[SevenNet-l3i5 (machine-learned potential)] MoZrN2 in P-6m2, No. 187, neutral missing zirconium atom (v_Zr), 32-atom simulation cell, with respect to the elemental phases: energy of formation = 2.75 eV
[AM05] PdNiSi2(100) surface in Pmn21, No. 31, 5.1 Å slab: vacuum work function = 4.39 eV